At the RS-DDH level, CsSbCl6 (cesium hexachloroantimonate) in R-3 ((0001) biaxial strain, ε = -1.2%) shows a computed band gap of 4.8 eV.

At the PET-OMAD-S (machine-learned potential) level, B2NP in P-4m2 (at 2 GPa) shows a cell volume per atom of 8 Å³ per atom.

At the LDA level, ZrTiSnSe6 in P3m1 (uniaxial strain ∥ [0001]: +1.5%, transverse dimensions constant) shows a D(E) averaged from about 0.2 eV below to about 0.2 eV above E_F of 0.125 states/eV per atom.

According to TASK, Pb4MgS3Se2 in I4mm has a hole effective mass (harmonic mean over directions) of 0.323 m_e.

According to r²SCAN, rock-salt magnesium oxide (uniaxial strain ∥ [111]: +1.5%, transverse dimensions constant) has a computed band gap of 5.5 eV. Measurements on unstrained MgO (Fm-3m) find a band gap of 7.8 eV (direct).

At the HSE06 level, NbWMo4 in P3m1 shows a computed band gap of 0.0 eV.

According to PBEsol, ScCo2Pb in Fm-3m has a ΔH_f of -0.1 eV atom⁻¹.

According to SCAN+rVV10, Ti3In2 in R-3m has a magnetic moment of 0.5 μ_B/atom.

At the PBEsol level, LaBiO2I2 in P4mm shows a n_∞ (orientational average) of 2.548.

According to r²SCAN, B3AlP3As in Amm2 (at 4.5 GPa) has a cell length a of 3.350 Å, a lattice constant b of 6.855 Å, a cell parameter along the c axis of 9.708 Å, a density of 3.385 g/cm³, a mean NN distance of 2.048 Å and a shortest bond length from As to its first coordination sphere of 2.023 Å.

According to PBEsol, Fr2CuF5 in P4/mmm has a D(E) averaged from about 0.2 eV below to about 0.2 eV above E_F of 0.471 states/eV per atom, a spin polarization ratio near the Fermi energy of 80.27 % and a largest single-site spin moment (m_max) of 0.525 μ_B.

According to HSE06+BSE, wolframite-type gallium tantalate in P2/c (+0.5% axial strain in the [100] direction) has a n at 589 nm including e–h interaction of 2.264.

At the rVV10 level, TiWS3Se in P3m1 shows a cell volume per atom of 20 Å³ per atom.

According to PET-MAD-S 1.6 (machine-learned potential), AgRbK2OI2 in I4mm has a c11 of 21.74 GPa, a c12 of 3.21 GPa, a c13 of 10.03 GPa, a c33 of 39.77 GPa and a c44 of -3.39 GPa.

At the MN15-L level, Hf2Ge in I4/mcm ((001) biaxial strain, ε_∥ = -3%, ε_⊥ = 0) shows a D(E) averaged from about 0.2 eV below to about 0.2 eV above E_F of 0.390 states/eV per atom.

According to r²SCAN, Na2SnGeI6 in R3 (remark: doubtful: this method may have relaxed the cell to another structure than the given one) has a minimum optical phonon frequency ω_min at the Γ point (imaginary modes negative) of 24.01 cm⁻¹.

At the PBEsol level, Cs3NaAu4 in Pm-3m shows a c44 of 1.60 GPa, a Poisson's ratio from the Hill-averaged bulk and shear moduli of 0.330, a longitudinal acoustic velocity (polycrystalline average) of 1.680 km/s, a v_t (polycrystal) of 0.845 km/s and an elastic-constant Debye temperature T_D of 81.70 K.

According to modified Tersoff (force field), Si in Ia-3 (+0.5% biaxial strain in the (111) plane) has a strain energy of 0.299 meV per atom and a mean biaxial stress (tension positive) of 0.554 GPa.

At the r²SCAN level, AgIn2PS2 in I-4m2 shows a ΔH_f of -0.5 eV atom⁻¹.

According to PBEsol, FrTlIBr in P2/m has a v_t (polycrystal) of 0.987 km/s and an elastic-constant Debye temperature T_D of 92.15 K.

At the EAM (force field) level, Zr4PtCu in Cmmm (remark: doubtful: it relaxed to a cell whose proportions differ from the given one's by over 8%) shows a cell volume per atom of 20 Å³ per atom.

At the r2SCAN+D3(BJ)-ATM level, BaPBiO6 in P312 (on the lattice of BaVBiO6) (remark: doubtful) shows a relative permittivity ε_r (electronic contribution, averaged over directions) of 4.478 and a n_∞ (orientational average) of 2.116.

At the r2SCAN+D3(BJ) level, Y4Se3SCl4 in Fmm2 shows a cell volume per atom of 28 Å³ per atom.

According to r²SCAN, Rb2NaGaI4 in P2/m (at 2 GPa) has a static dielectric constant ε_0 of 8.